Computed values

Sn<sub>3</sub>Ge<sub>4</sub>C in No. 156, at 3 GPa by r2SCAN meta-GGA → a-axis lattice constant 3.990 Å, cell length c 13.37 Å, density 5.935 g/cm3, average nearest-neighbor distance ⟨d<sub>NN</sub>⟩ 2.359 Å, shortest center-to-vertex distance in the C coordination polyhedron 1.999 Å, longest center-to-vertex distance in the C coordination polyhedron 1.999 Å